Simulation summary

Compound  Case  Functional  Remark  Electronic contribution to the reaction energy [eV]  Δ$_{r}$G at 200 °C, p$_{i}$ = 1 bar for every gas [eV]  Δ$_{r}$G at 300 °C, p$_{i}$ = 1 bar for every gas [eV]  Δ$_{r}$G at 400 °C, p$_{i}$ = 1 bar for every gas [eV]
the reaction Ru(CH2CHCHCH2)(PhEt)(g) + 4 CH3CH2OH(g) → Ru(s) + 4 CH3CHO(g) + 6 C2H4(g)  PhEt: ethylbenzene  RPBE//rev-vdW-DF2  this method missed its lab check, putting depositions too far uphill  3.03  -1.79  -2.65  -3.50
the reaction 3 MoO2Cl2(g) + 4 NH3(g) → Mo(s) + 2 MoOCl3(g) + 2 H2(g) + 2 N2(g) + 4 H2O(g)  -  rev-vdW-DF2  this method missed its lab check, putting depositions too far uphill  4.04  1.43  0.99  0.55
overall reaction W(CH$_{3}$)$_{6}$(g) + 6 HCOOH(g) → W(s) + 12 CO(g) + 15 H$_{2}$(g)  -  optB88-vdW//rev-vdW-DF2  this method missed its lab check, putting depositions too far uphill  13.14  -2.80  -5.42  -8.06
reaction 5 MoCl4(g) + 29/3 SiH3CH3(g) → Mo5Si3(s) + 20/3 SiCl3CH3(g) + 13 H2(g) + 3 CH4(g)  -  optB88-vdW//rev-vdW-DF2  this method missed its lab check, putting depositions too far uphill  -17.72  -20.47  -20.99  -21.54